At the GGA-PBEsol level, FeSbS (010) (space group P21/c) (8.8-Å-thick slab) (remark: doubtful) shows an E_vac − EF of 4.77 eV.
According to PBE+D3(BJ), a mercury-for-gold substitution (4-fold site) in beta-AuSe (1 out of 16) has a DOS within ~0.4 eV of EF of 0.233 states/eV per atom.